Simulation summary

tetragonal Ca9In4(101) surface in I4/m, No. 87, 14.7 Å thick layer | PBEsol | vacuum work function: 2.7 eV
tetragonal YTi2Rh2(100) surface in I4/mmm, No. 139, 6.3 Å thick layer | PBEsol | vacuum work function: 3.9 eV
tetragonal RuNi2Cu(110) surface in P4/mmm, No. 123, 3.6 Å thick layer | r2SCAN | vacuum work function: 4.9 eV
tetragonal Sc5Sb4S(100) surface in I4/mmm, No. 139, 8.1 Å thick layer | r2SCAN+D3(BJ)-ATM+SOC | vacuum work function: 3.9 eV
Ca4S3 in R-3m, (10-11) surface, 3.4 Å film | PBEsol | vacuum work function: 2.9 eV
rhombohedral Fe3Co3Ni(11-20) surface in R3m, No. 160, 3.7 Å thick layer | PBEsol | vacuum work function: 4.3 eV
orthorhombic IrNi5(010) surface in Amm2, No. 38, 3.8 Å thick layer | LDA | vacuum work function: 4.5 eV
Li-aegirine (LiFeSi2O6) in C2/c, No. 15, (001) face, 9.9 Å thick layer | HLE16 (remark: not the ground state) | vacuum work function: 7.7 eV